rutile GeO₂, Zn replacing Ge, charge +1, spin 3/2, about C2h symmetry, nucleus: Ge with 6 O at 1.82 to 1.93 Å, 1.93 Å from the atom with the most spin, mean of 2 alike by r2SCAN on HSE06 geometries → quadrupole coupling eQVzz/h of ⁷³Ge 16.8 MHz, net spin on the atom (in its Voronoi cell) -0.010 electrons